Simulation summary

We ran DFT-PBEsol on NbW2Mo (Cmm2) (-2% biaxial strain in the (010) plane) and found that its maximum distance from W to its first-shell neighbors is 3.211 Å and its lattice strain perpendicular to the (010) planes is 1.785 %.
When orthorhombic WTa (Cmmm) (under uniaxial strain of +2% in the [010] direction) is calculated with DFT-PBE, the maximum distance from W to its first-shell neighbors is 2.855 Å and the strain averaged over the two transverse directions is -0.626 %.
We ran DFT-r2SCAN on orthorhombic W2ZrHfP4 (Pmm2) (ε_biax = -0.75% in the (010) plane) and found that its maximum distance from W to its first-shell neighbors is 2.535 Å and its lattice strain perpendicular to the (010) planes is 0.628 %.
We ran DFT-PBE on orthorhombic ordered W0.75Mo0.25C (Amm2) (under uniaxial strain of +0.75% in the [100] direction) and found that its maximum distance from W to its first-shell neighbors is 2.211 Å and its strain averaged over the two transverse directions is -0.159 %.
When orthorhombic MoWAsP (Pmm2) is calculated with DFT-PBE, the maximum distance from W to its first-shell neighbors is 2.574 Å.
When orthorhombic tungsten diphosphide (under uniaxial strain of -1.2% in the [100] direction) is calculated with DFT (LDA), the maximum distance from W to its first-shell neighbors is 2.466 Å and the strain averaged over the two transverse directions is 0.288 %.
We ran DFT-r2SCAN on monoclinic WMoZn6N8 (Pm) (ε_biax = +1.5% in the (010) plane) and found that its maximum distance from W to its first-shell neighbors is 1.887 Å and its lattice strain perpendicular to the (010) planes is -1.296 %.
When Ta5WC6 (Cmmm) (-1% uniaxial strain along [001]) is calculated with DFT-PBE, the maximum distance from W to its first-shell neighbors is 2.239 Å and the strain averaged over the two transverse directions is 0.117 %.
We ran PBE+D3(BJ) on TaW2MoS8 (Pmm2) (+2.4% uniaxial strain along [100]) and found that its maximum distance from W to its first-shell neighbors is 2.426 Å and its strain averaged over the two transverse directions is -0.400 %.
When orthorhombic ordered W0.75Mo0.25S2 (Pmm2) (ε_biax = -0.8% in the (010) plane) is calculated with PBE+D3(BJ), the maximum distance from W to its first-shell neighbors is 2.403 Å and the lattice strain perpendicular to the (010) planes is 0.267 %.
We ran PBE+D3(BJ) on monoclinic ordered W0.25Mo0.75Te2 (Pm) (ε_biax = +2% in the (001) plane) and found that its maximum distance from W to its first-shell neighbors is 2.923 Å and its lattice strain perpendicular to the (001) planes is -1.845 %.
We ran r2SCAN+D3(BJ) on monoclinic W3NbS8 (Cm) (under uniaxial strain of -1% in the [010] direction) and found that its maximum distance from W to its first-shell neighbors is 2.417 Å and its strain averaged over the two transverse directions is 0.178 %.
When orthorhombic VW3S8 (Imm2) is calculated with PBE+D3(BJ), the maximum distance from W to its first-shell neighbors is 2.407 Å.
When orthorhombic ordered W0.5Mo0.5O3 (Pmm2) (ε_biax = +1.2% in the (001) plane) is calculated with DFT-PBE, the maximum distance from W to its first-shell neighbors is 1.929 Å and the lattice strain perpendicular to the (001) planes is -1.213 %.
When orthorhombic WTe2 (tungsten ditelluride) (Pmn2_1) (under uniaxial strain of +1% in the [010] direction) is calculated with PBE+D3(BJ), the maximum distance from W to its first-shell neighbors is 2.852 Å and the strain averaged over the two transverse directions is -0.393 %.
We ran DFT-r2SCAN on HfWO4 (Cmmm) (-1% uniaxial strain along [001]) and found that its maximum distance from W to its first-shell neighbors is 2.059 Å and its strain averaged over the two transverse directions is 0.373 %.
We ran DFT-PBEsol on ZrW3Si4 (Pmm2) (+1% uniaxial strain along [010]) and found that its maximum distance from W to its first-shell neighbors is 2.666 Å and its strain averaged over the two transverse directions is -0.495 %.
We ran DFT-PBEsol on WTiNb2O8 (Pm) (-1% uniaxial strain along [001]) and found that its maximum distance from W to its first-shell neighbors is 2.046 Å and its strain averaged over the two transverse directions is 0.409 %.
We ran PBE+D3(BJ) on W2MoS6 (Cm) (+2.4% biaxial strain in the (001) plane) and found that its maximum distance from W to its first-shell neighbors is 2.422 Å and its lattice strain perpendicular to the (001) planes is -0.649 %.
When TaW3Si8 (C2/m) (+1% uniaxial strain along [100]) is calculated with DFT-PBE, the maximum distance from W to its first-shell neighbors is 2.688 Å and the strain averaged over the two transverse directions is -0.182 %.